First-principles data

- Fr2KMo3F12 (R-3m, no. 166): r2SCAN+U in-plane (ab) electron effective mass 0.88 m_0, m_e* along c 15 m_0
- Fr2MnCl5 (I4mm, no. 107): r2SCAN+U+rVV10 in-plane (ab) electron effective mass 2.6 m_0
- C14H12Cl4Sn (C2/c, no. 15): r2SCAN+rVV10 m_e* along b 2.4 m_0, effective mass m_n* for electrons 8° away from the c axis 3.2 m_0, electron effective mass at 8° from the normal to the bc plane 9.0 m_0
- LaAlO3 (P-1, no. 2): r2SCAN electron effective mass along a direction 9° from [100] 0.55 m_0, effective electron mass at 4° to the ab-plane normal 0.60 m_0, effective electron mass along a direction 8° from [010] 0.66 m_0
- C6H4BCl3N2Se (C2/m, no. 12): r2SCAN+rVV10 effective electron mass at 19° to the ab-plane normal 1.4 m_0, m_e* along b 9.0 m_0, electron effective mass along a direction 19° from [100] 12 m_0
- V3O6(AsO4) (P-4m2, no. 115): r2SCAN+rVV10 in-plane (ab) electron effective mass 4.5 m_0, m_e* along c 29 m_0
- Cs3KZn2Br8 (P-3m1, no. 164): r2SCAN+rVV10 in-plane (ab) electron effective mass 0.36 m_0, m_e* along c 0.39 m_0
- YbInBr3 (Cmcm, no. 63): r2SCAN+rVV10 electron effective mass along a 0.37 m_0, m_e* along b 0.43 m_0, m_e* along c 0.50 m_0
- Ba2BiAt (R-3m, no. 166): r2SCAN+rVV10 in-plane (ab) electron effective mass 0.40 m_0, m_e* along c 0.39 m_0
- C16H14S4 (P21/c, no. 14): r2SCAN+rVV10 m_e* along b 1.9 m_0, effective mass m_n* for electrons 15° away from the c axis 2.2 m_0, electron effective mass at 15° from the normal to the bc plane 2.8 m_0
- CrNpMoO6 (P-31c, no. 163): r2SCAN+U in-plane (ab) electron effective mass 8.2 m_0, m_e* along c 8.5 m_0
- SrNi2V2O8 (I41cd, no. 110): r2SCAN+U in-plane (ab) electron effective mass 5.6 m_0, m_e* along c 17 m_0
- Na2BiScO4 (P2/m, no. 10): r2SCAN m_e* along b 0.76 m_0, effective mass m_n* for electrons 11° away from the c axis 2.8 m_0, electron effective mass at 11° from the normal to the bc plane 9.0 m_0
- RbFeRuCl6 (C2): r2SCAN+U+rVV10 electron effective mass at 13° from the normal to the bc plane 8.2 m_0, m_e* along b 8.8 m_0, effective mass m_n* for electrons 13° away from the c axis 43 m_0
- Cs2NaTlSb2 (Ibam): r2SCAN+rVV10 electron effective mass along a 0.43 m_0, m_e* along c 0.64 m_0, m_e* along b 3.2 m_0
- C12H9F3N2Si (P-1): r2SCAN+rVV10 electron effective mass at 17° from the normal to the bc plane 1.6 m_0, conduction-band effective mass at 6° from [01−1] 3.3 m_0